Computed values

crystal & space group & functional & ρ_calc [g/cm3] & crystal binding energy relative to isolated atoms [eV atom⁻¹] & DOS at EF [per eV per atom] \\
\hline
TaMnFe & No. 74 & r2SCAN & 11.89 & 5.37 & 0.51 \\